First-principles data

At the RPBE level, the (121) surface of MgPd4 (I4/m) (slab: large) shows an adsorption energy of OH by RPBE of 0.15 eV, an adsorption energy of CO by RPBE of -1.64 eV and an adsorption energy of OH less that of CO by RPBE of 1.79 eV.

According to RPBE, the (010) facet of monoclinic Zr5Pd5Cu2Au8 (No. 13) has an adsorption energy of OH by RPBE of -0.77 eV, an adsorption energy of CO by RPBE of -0.95 eV and an adsorption energy of OH less that of CO by RPBE of 0.18 eV.

According to RPBE, the (010) surface of Ta2BSb (Cmcm) (slab: large) has an adsorption energy of OH by RPBE of 0.66 eV.

At the RPBE level, the (101) facet of orthorhombic palladium dioxide (No. 62) (remark: relaxed again to a volume 8% larger than its try's) shows an adsorption energy of OH by RPBE of 1.13 eV, an adsorption energy of OOH by RPBE of 4.05 eV and an adsorption energy of OH less that of OOH by RPBE of -2.93 eV.

At the RPBE level, the (010) facet of orthorhombic PdRuO4 (No. 65) shows an adsorption energy of OH by RPBE of 1.17 eV.

At the RPBE level, the (101) facet of monoclinic AgInV2O7 (No. 5) (slab: large) shows an adsorption energy of OH by RPBE of 1.08 eV.

At the RPBE level, the (010) facet of CrB-type scandium monosilicide (slab: large) shows an adsorption energy of OH by RPBE of -1.42 eV.

According to RPBE, the (001) facet of rutile chromium dioxide has an adsorption energy of OH by RPBE of 0.83 eV.

According to RPBE, the (100) facet of tetragonal CaIrZn3 (No. 129) has an adsorption energy of OH by RPBE of -0.85 eV, an adsorption energy of Cl by RPBE of -1.56 eV and an adsorption energy of Cl less that of OH by RPBE of -0.71 eV.

At the RPBE level, the (0001) facet of trigonal NaC6Sb3 (No. 164) (slab: large) shows an adsorption energy of OH by RPBE of 1.49 eV, an adsorption energy of OOH by RPBE of 4.72 eV and an adsorption energy of OH less that of OOH by RPBE of -3.23 eV.

At the RPBE level, the (01-11) facet of trigonal ZrCu2As2 (No. 164) (slab: large) shows an adsorption energy of OH by RPBE of -0.62 eV, an adsorption energy of H2O by RPBE of -0.43 eV and an adsorption energy of OH less that of H2O by RPBE of -0.19 eV.

According to RPBE, rhombohedral Mg14Rh6IrCu21 (No. 148) (remark: −1.09 eV on another face) has an adsorption energy of OH by RPBE of -0.64 eV.

At the RPBE level, the (311) surface of Cr7C5 (C2/m) (slab: large) shows an adsorption energy of OH by RPBE of -0.19 eV, an adsorption energy of NH by RPBE of -0.12 eV and an adsorption energy of OH less that of NH by RPBE of -0.07 eV.

At the RPBE level, RuGa2Al4 (Cmcm) (slab: large) (remark: −1.04 eV and −1.42 eV on other faces) shows an adsorption energy of OH by RPBE of -1.42 eV.

At the RPBE level, the (10-2) surface of Pd2ZnSi (P21) (slab: large) shows an adsorption energy of OH by RPBE of -0.40 eV, an adsorption energy of COOH by RPBE of -0.25 eV and an adsorption energy of OH less that of COOH by RPBE of -0.15 eV.

According to RPBE, the (0001) facet of trigonal KC6Sb3 (No. 164) (slab: large) has an adsorption energy of OH by RPBE of 1.46 eV.

According to RPBE, the (211) facet of tetragonal dinickel boride (No. 140) (slab: large) has an adsorption energy of OH by RPBE of -0.39 eV.

According to RPBE, the (001) surface of AgPd7O12 (P2/m) (slab: large) has an adsorption energy of OH by RPBE of 1.47 eV, an adsorption energy of OOH by RPBE of 4.24 eV and an adsorption energy of OH less that of OOH by RPBE of -2.77 eV.

At the RPBE level, the (0001) facet of trigonal Cs2Pd9Pt4Rh2Te30 (No. 162) (slab: large) shows an adsorption energy of OH by RPBE of 0.53 eV.

According to RPBE, the (001) facet of orthorhombic ZnMoTeO6 (No. 18) (slab: large) has an adsorption energy of OH by RPBE of 2.32 eV.

According to RPBE, the (110) facet of cubic RhTl (No. 221) has an adsorption energy of OH by RPBE of 0.72 eV.

At the RPBE level, the (001) facet of monoclinic CsRbAg2PdTe3 (No. 11) (slab: large) (remark: relaxed again to a c axis 9% longer than its try's) shows an adsorption energy of OH by RPBE of 0.82 eV, an adsorption energy of H2O by RPBE of -0.37 eV and an adsorption energy of OH less that of H2O by RPBE of 1.20 eV.

According to RPBE, the (0001) facet of trigonal Zn2Hf4N3 (No. 164) (slab: large) has an adsorption energy of OH by RPBE of -0.38 eV.